Simulation summary

r2SCAN gives BaPtSn (#12) (remark: metallic, and in good metals electrons carry most of the heat) a ratio of bulk to shear moduli (K/G) of 1.88, a speed of sound (longitudinal) of 2.72 km/s, a sound velocity vT (shear mode) of 1.52 km/s, a mean sound velocity vm of 1.69 km/s, a θD of 163 K and a κ_min of 0.34 W/mK.
r2SCAN gives Pd3Pt2Cu6 (#166) (remark: metallic, and in good metals electrons carry most of the heat) a ratio of bulk to shear moduli (K/G) of 2.70, a speed of sound (longitudinal) of 4.78 km/s, a sound velocity vT (shear mode) of 2.38 km/s, a mean sound velocity vm of 2.67 km/s, a θD of 336 K and a κ_min of 0.94 W/mK.
r2SCAN gives Y2Zn2Ga (C2/m) (remark: metallic, and in good metals electrons carry most of the heat) a ratio of bulk to shear moduli (K/G) of 1.79, a speed of sound (longitudinal) of 4.63 km/s, a sound velocity vT (shear mode) of 2.62 km/s, a mean sound velocity vm of 2.92 km/s, a θD of 313 K and a κ_min of 0.71 W/mK.
r2SCAN+rVV10 predicts that Cs2AgP (Cmcm) has a ratio of bulk to shear moduli (K/G) of 2.70, a speed of sound (longitudinal) of 2.59 km/s, a sound velocity vT (shear mode) of 1.29 km/s, a mean sound velocity vm of 1.45 km/s, a θD of 133 K and a κ_min of 0.28 W/mK.
r2SCAN gives ThAs2 (thorium diarsenide) (#62) (remark: metallic, and in good metals electrons carry most of the heat) a ratio of bulk to shear moduli (K/G) of 1.68, a speed of sound (longitudinal) of 4.42 km/s, a sound velocity vT (shear mode) of 2.55 km/s, a mean sound velocity vm of 2.83 km/s, a θD of 291 K and a κ_min of 0.63 W/mK.
r2SCAN gives CsAgF3 (#140) a ratio of bulk to shear moduli (K/G) of 2.18, a speed of sound (longitudinal) of 3.61 km/s, a sound velocity vT (shear mode) of 1.92 km/s, a mean sound velocity vm of 2.15 km/s, a θD of 245 K and a κ_min of 0.61 W/mK.
r2SCAN gives La4Ga2Si5 (P2/m) (remark: metallic, and in good metals electrons carry most of the heat) a ratio of bulk to shear moduli (K/G) of 1.44, a speed of sound (longitudinal) of 5.16 km/s, a sound velocity vT (shear mode) of 3.10 km/s, a mean sound velocity vm of 3.43 km/s, a θD of 356 K and a κ_min of 0.77 W/mK.
r2SCAN predicts that HfTiZn17 (#160) (remark: metallic, and in good metals electrons carry most of the heat) has a ratio of bulk to shear moduli (K/G) of 1.65, a speed of sound (longitudinal) of 4.85 km/s, a sound velocity vT (shear mode) of 2.80 km/s, a mean sound velocity vm of 3.11 km/s, a θD of 380 K and a κ_min of 0.98 W/mK.
r2SCAN predicts that LaMgCu2Ga2 (#164) (remark: metallic, and in good metals electrons carry most of the heat) has a ratio of bulk to shear moduli (K/G) of 1.79, a speed of sound (longitudinal) of 4.76 km/s, a sound velocity vT (shear mode) of 2.70 km/s, a mean sound velocity vm of 3.00 km/s, a θD of 336 K and a κ_min of 0.80 W/mK.
r2SCAN+rVV10 gives Y4BiP2 (#63) (remark: metallic, and in good metals electrons carry most of the heat) a ratio of bulk to shear moduli (K/G) of 1.81, a speed of sound (longitudinal) of 4.78 km/s, a sound velocity vT (shear mode) of 2.70 km/s, a mean sound velocity vm of 3.00 km/s, a θD of 301 K and a κ_min of 0.64 W/mK.
r2SCAN gives Ca9As3N2 (#164) (remark: metallic, and in good metals electrons carry most of the heat) a ratio of bulk to shear moduli (K/G) of 1.56, a speed of sound (longitudinal) of 5.45 km/s, a sound velocity vT (shear mode) of 3.20 km/s, a mean sound velocity vm of 3.55 km/s, a θD of 371 K and a κ_min of 0.81 W/mK.
r2SCAN+rVV10 gives C3H5ClN2O (#14) a ratio of bulk to shear moduli (K/G) of 2.70, a speed of sound (longitudinal) of 4.01 km/s, a sound velocity vT (shear mode) of 1.99 km/s, a mean sound velocity vm of 2.24 km/s, a θD of 308 K and a κ_min of 0.95 W/mK.
r2SCAN gives Li4P2O7 (lithium pyrophosphate) (#14) a ratio of bulk to shear moduli (K/G) of 1.82, a speed of sound (longitudinal) of 6.64 km/s, a sound velocity vT (shear mode) of 3.74 km/s, a mean sound velocity vm of 4.16 km/s, a θD of 560 K and a κ_min of 1.6 W/mK.
r2SCAN predicts that Ca2Au3ZnGa4 (#115) (remark: metallic, and in good metals electrons carry most of the heat) has a ratio of bulk to shear moduli (K/G) of 3.71, a speed of sound (longitudinal) of 3.60 km/s, a sound velocity vT (shear mode) of 1.60 km/s, a mean sound velocity vm of 1.81 km/s, a θD of 199 K and a κ_min of 0.52 W/mK.
r2SCAN predicts that YScCr2Si2C (#8) (remark: metallic, and in good metals electrons carry most of the heat) has a ratio of bulk to shear moduli (K/G) of 1.40, a speed of sound (longitudinal) of 6.78 km/s, a sound velocity vT (shear mode) of 4.10 km/s, a mean sound velocity vm of 4.54 km/s, a θD of 539 K and a κ_min of 1.3 W/mK.
r2SCAN gives Rb2BaPt2(CN)8 (P4/mmm) a ratio of bulk to shear moduli (K/G) of 2.79, a speed of sound (longitudinal) of 3.12 km/s, a sound velocity vT (shear mode) of 1.53 km/s, a mean sound velocity vm of 1.72 km/s, a θD of 188 K and a κ_min of 0.46 W/mK.
r2SCAN gives ordered Ba0.5Sr0.125Ca0.375 (#31) (remark: metallic, and in good metals electrons carry most of the heat) a ratio of bulk to shear moduli (K/G) of 1.53, a speed of sound (longitudinal) of 2.73 km/s, a sound velocity vT (shear mode) of 1.61 km/s, a mean sound velocity vm of 1.79 km/s, a θD of 139 K and a κ_min of 0.23 W/mK.
r2SCAN gives ScIr2Ga7 (#139) (remark: metallic, and in good metals electrons carry most of the heat) a ratio of bulk to shear moduli (K/G) of 2.50, a speed of sound (longitudinal) of 4.37 km/s, a sound velocity vT (shear mode) of 2.23 km/s, a mean sound velocity vm of 2.50 km/s, a θD of 289 K and a κ_min of 0.74 W/mK.
r2SCAN gives Cu3Ag4 (I4/mmm) (remark: metallic, and in good metals electrons carry most of the heat) a ratio of bulk to shear moduli (K/G) of 3.64, a speed of sound (longitudinal) of 4.06 km/s, a sound velocity vT (shear mode) of 1.82 km/s, a mean sound velocity vm of 2.05 km/s, a θD of 249 K and a κ_min of 0.71 W/mK.
r2SCAN predicts that PdPtAu6 (#123) (remark: metallic, and in good metals electrons carry most of the heat) has a ratio of bulk to shear moduli (K/G) of 7.59, a speed of sound (longitudinal) of 3.30 km/s, a sound velocity vT (shear mode) of 1.10 km/s, a mean sound velocity vm of 1.26 km/s, a θD of 146 K and a κ_min of 0.47 W/mK.
r2SCAN gives Ti4Nb5In2 (#12) (remark: metallic, and in good metals electrons carry most of the heat) a ratio of bulk to shear moduli (K/G) of 3.05, a speed of sound (longitudinal) of 5.11 km/s, a sound velocity vT (shear mode) of 2.44 km/s, a mean sound velocity vm of 2.74 km/s, a θD of 311 K and a κ_min of 0.80 W/mK.
r2SCAN predicts that Sc2CoRu3 (R-3m) (remark: metallic, and in good metals electrons carry most of the heat) has a ratio of bulk to shear moduli (K/G) of 3.40, a speed of sound (longitudinal) of 5.63 km/s, a sound velocity vT (shear mode) of 2.59 km/s, a mean sound velocity vm of 2.92 km/s, a θD of 348 K and a κ_min of 0.97 W/mK.
r2SCAN+rVV10 gives Sr2SnS3 (#71) a ratio of bulk to shear moduli (K/G) of 1.78, a speed of sound (longitudinal) of 4.91 km/s, a sound velocity vT (shear mode) of 2.78 km/s, a mean sound velocity vm of 3.09 km/s, a θD of 309 K and a κ_min of 0.66 W/mK.
r2SCAN predicts that K2SO3 (potassium sulfite) (#164) has a ratio of bulk to shear moduli (K/G) of 2.85, a speed of sound (longitudinal) of 4.46 km/s, a sound velocity vT (shear mode) of 2.18 km/s, a mean sound velocity vm of 2.45 km/s, a θD of 280 K and a κ_min of 0.72 W/mK.
r2SCAN predicts that Ca2LaYS4 (#10) (remark: metallic, and in good metals electrons carry most of the heat) has a ratio of bulk to shear moduli (K/G) of 1.60, a speed of sound (longitudinal) of 5.91 km/s, a sound velocity vT (shear mode) of 3.45 km/s, a mean sound velocity vm of 3.82 km/s, a θD of 400 K and a κ_min of 0.88 W/mK.
r2SCAN predicts that WMnP2 (P63/mmc) (remark: metallic, and in good metals electrons carry most of the heat) has a ratio of bulk to shear moduli (K/G) of 1.25, a speed of sound (longitudinal) of 5.89 km/s, a sound velocity vT (shear mode) of 3.67 km/s, a mean sound velocity vm of 4.04 km/s, a θD of 500 K and a κ_min of 1.3 W/mK.
r2SCAN predicts that CaMgIr4 (#216) (remark: metallic, and in good metals electrons carry most of the heat) has a ratio of bulk to shear moduli (K/G) of 2.95, a speed of sound (longitudinal) of 4.56 km/s, a sound velocity vT (shear mode) of 2.20 km/s, a mean sound velocity vm of 2.48 km/s, a θD of 286 K and a κ_min of 0.75 W/mK.
r2SCAN predicts that ScSnO2F (#99) has a ratio of bulk to shear moduli (K/G) of 1.86, a speed of sound (longitudinal) of 4.42 km/s, a sound velocity vT (shear mode) of 2.47 km/s, a mean sound velocity vm of 2.75 km/s, a θD of 334 K and a κ_min of 0.87 W/mK.
r2SCAN predicts that ScAuIn2 (I4/mmm) (remark: metallic, and in good metals electrons carry most of the heat) has a ratio of bulk to shear moduli (K/G) of 2.57, a speed of sound (longitudinal) of 3.65 km/s, a sound velocity vT (shear mode) of 1.85 km/s, a mean sound velocity vm of 2.07 km/s, a θD of 223 K and a κ_min of 0.54 W/mK.
r2SCAN+U gives Co2Pt2O7 (#227) (remark: metallic, and in good metals electrons carry most of the heat) a ratio of bulk to shear moduli (K/G) of 1.91, a speed of sound (longitudinal) of 5.70 km/s, a sound velocity vT (shear mode) of 3.16 km/s, a mean sound velocity vm of 3.52 km/s, a θD of 480 K and a κ_min of 1.4 W/mK.
r2SCAN predicts that PtCu4Au3 (I4/mmm) (remark: metallic, and in good metals electrons carry most of the heat) has a ratio of bulk to shear moduli (K/G) of 3.37, a speed of sound (longitudinal) of 3.97 km/s, a sound velocity vT (shear mode) of 1.83 km/s, a mean sound velocity vm of 2.06 km/s, a θD of 254 K and a κ_min of 0.72 W/mK.
r2SCAN+rVV10 gives Ba2TiS4 (#14) a ratio of bulk to shear moduli (K/G) of 2.49, a speed of sound (longitudinal) of 3.94 km/s, a sound velocity vT (shear mode) of 2.02 km/s, a mean sound velocity vm of 2.26 km/s, a θD of 223 K and a κ_min of 0.49 W/mK.